1. WS3 in P6/mmm: PET-OMat-S (machine-learned potential) (remark: doubtful: it includes the strain energy of another functional's geometry) total-energy difference E − E_P4/nmm 24.55 meV per atom
2. CuO in Cmce: DFT (LDA) (remark: doubtful: it includes the strain energy of another functional's geometry) total-energy difference E − E_P4/nmm -38.92 meV per atom
3. cubic tungsten trioxide: WC (remark: doubtful: it includes the strain energy of another functional's geometry) total-energy difference E − E_P4/nmm 21.43 meV per atom
4. CuNi in Cmmm: SevenNet-0 (machine-learned potential) total-energy difference E − E_P4/nmm 48.04 meV per atom